Simulation summary

## Rb2WClBr5 (space group I4mm), neutral tungsten-site vacancy (V(W)), 36-atom cell, from the pure elements
r2SCAN+SOC results
remark: doubtful: a missing or small moment may come from starting with too little spin, or none
energy of formation: 2.38 eV

## WMoSSe3 (space group P-6m2), neutral selenium antisite on the tungsten site (Se(W)) (next to 6 S), 36-atom cell, from the pure elements
rVV10 results
energy of formation: 4.85 eV

## TiMo7 (space group P2/m), neutral molybdenum-site vacancy (V(Mo)) (site 2 of 4), 32-atom cell, Mo-rich
hybrid DFT (HSE06) results
remark: doubtful: it includes the strain energy of another functional's geometry
energy of formation: 4.24 eV

## MgYSc2O (space group P4/mmm), neutral oxygen-site vacancy (V(O)), 30-atom cell, from the pure elements
SevenNet-l3i5 (machine-learned potential) results
energy of formation: 6.09 eV

## Mg4Ga2N (space group I4_1/amd), neutral magnesium-site vacancy (V(Mg)) (9-fold site), 28-atom cell, from the pure elements
rev-vdW-DF2 results
remark: doubtful: it includes the strain energy of another functional's geometry
energy of formation: 1.27 eV

## Cd2SnSi2O8 (space group C2/m), neutral oxygen self-interstitial (O(i)), 26-atom cell, from the pure elements
DFT (PBEsol) results
energy of formation: 0.98 eV

## NaSr2RuO6 (space group P21/c), neutral Na-on-Sr antisite, 40-atom cell, from the pure elements
SevenNet-0 (machine-learned potential) results
energy of formation: 4.02 eV

## Cd4ZnSe4Te (space group Cm), neutral Se vacancy (site 2 of 4), 30-atom cell, from the pure elements
DFT (r2SCAN) results
energy of formation: 2.99 eV

## Ba2ZrTiO6 (space group Fm-3m), neutral titanium self-interstitial (Ti(i)), 30-atom cell, from the pure elements
SevenNet-0 (machine-learned potential) results
energy of formation: 3.94 eV

## YAg5Al7 (space group C2), neutral aluminum antisite on the silver site (Al(Ag)) (next to 4 Ag and 6 Al), 26-atom cell, from the pure elements
DFT (LDA) results
remark: doubtful: it includes the strain energy of another functional's geometry
energy of formation: 0.42 eV

## Ti2VGe2 (space group P4/mbm), neutral titanium antisite on the germanium site (Ti(Ge)), 30-atom cell, from the pure elements
WC results
remark: doubtful: it includes the strain energy of another functional's geometry
energy of formation: 2.80 eV

## Sc6Sb5Se (space group C2/m), neutral oxygen interstitial defect (O(i)), 36-atom cell, from the pure elements
MS0 results
remark: doubtful: it includes the strain energy of another functional's geometry
energy of formation: -2.72 eV

## Pd6SnSb2 (space group P-62m), neutral antimony antisite on the palladium site (Sb(Pd)) (12-fold site), 27-atom cell, from the pure elements
DFT (r2SCAN) results
remark: doubtful
energy of formation: 2.88 eV

## ScSbSe2Te (space group P1), neutral Se interstitial, 40-atom cell, from the pure elements
optB86b-vdW results
remark: doubtful: it includes the strain energy of another functional's geometry
energy of formation: 1.05 eV

## LiBi4Nb3O14 (space group C2/c), neutral bismuth-site vacancy (V(Bi)) (7-fold site), 44-atom cell, from the pure elements
MACE-MPA-0 (machine-learned potential) results
energy of formation: 5.04 eV

## TaCu3Zn2 (space group P4/mmm), neutral tantalum-site vacancy (V(Ta)), 24-atom cell, from the pure elements
hybrid DFT (HSE06) results
remark: doubtful: it includes the strain energy of another functional's geometry
energy of formation: 2.48 eV

## BSiPN4 (space group R3), neutral P vacancy, 49-atom cell, from the pure elements
r2SCAN+D4 results
energy of formation: 8.70 eV

## MgCd2Te3 (space group P21), neutral Te vacancy (site 3 of 3), 24-atom cell, from the pure elements
DFT (PBEsol) results
energy of formation: 2.81 eV

## ScRu3Sn2 (space group P-3m1), neutral Ru vacancy (next to 6 Ru, 1 Sc and 7 Sn), 36-atom cell, from the pure elements
hybrid DFT (HSE06) results
remark: doubtful: it includes the strain energy of another functional's geometry
energy of formation: 1.35 eV

## Au3In2Sb (space group C2/m), neutral hydrogen interstitial defect (H(i)), 36-atom cell, from the pure elements
DFT (PBEsol) results
energy of formation: 0.69 eV

## Ga4Al4As7Sb (space group Cm), neutral arsenic-site vacancy (V(As)) (site 1 of 7), 32-atom cell, from the pure elements
GAM results
remark: doubtful
energy of formation: 2.85 eV

## Ba2CuGeSi2 (space group Fmmm), neutral copper-site vacancy (V(Cu)), 24-atom cell, from the pure elements
PET-OMAD-S (machine-learned potential) results
energy of formation: 0.92 eV

## BaPt2Ga2 (space group I4/mmm), neutral gallium-site vacancy (V(Ga)), 25-atom cell, from the pure elements
hybrid DFT (HSE06) results
remark: doubtful: it includes the strain energy of another functional's geometry
energy of formation: 1.58 eV

## YNi2Zn3 (space group P6/mmm), neutral yttrium-site vacancy (V(Y)), 36-atom cell, from the pure elements
r2SCAN+rVV10 results
energy of formation: 4.36 eV

## CoNiW2P4 (space group P-3m1), neutral nickel antisite on the cobalt site (Ni(Co)), 32-atom cell, from the pure elements
hybrid DFT (HSE06) results
remark: doubtful: it includes the strain energy of another functional's geometry
energy of formation: -0.24 eV

## TiS2 (space group I4/m), neutral titanium-site vacancy (V(Ti)), 36-atom cell, S-rich
hybrid DFT (HSE06) results
remark: doubtful: it includes the strain energy of another functional's geometry
energy of formation: 2.05 eV

## V7Ni (space group Im-3m), neutral nickel-site vacancy (v(Ni)), 32-atom cell, Ni-rich
DFT (r2SCAN) results
energy of formation: 2.72 eV

## RbAgI2 (space group I-4m2), neutral Ag interstitial, 36-atom cell, from the pure elements
hybrid DFT (HSE06) results
remark: doubtful: it includes the strain energy of another functional's geometry
energy of formation: 2.18 eV

## Rb4MnBr6 (space group R-3c), neutral Rb vacancy (6-fold site), 44-atom cell, from the pure elements
r2SCAN+rVV10 results
energy of formation: 4.26 eV

## LuAlSi (space group Cmcm), neutral silicon-site vacancy (V(Si)), 36-atom cell, from the pure elements
r2SCAN+SOC results
remark: doubtful: it includes the strain energy of another functional's geometry
energy of formation: 1.61 eV

## Hf2Mn3Ga (space group R-3m), neutral Ga-on-Hf antisite, 24-atom cell, from the pure elements
DFT (LDA) results
remark: doubtful: it includes the strain energy of another functional's geometry
energy of formation: 1.00 eV

## BaLa2Mn2O7 (space group I4/mmm), neutral manganese-site vacancy (V(Mn)), 24-atom cell, from the pure elements
vdW-DF-C09 results
remark: doubtful: it includes the strain energy of another functional's geometry
energy of formation: 3.02 eV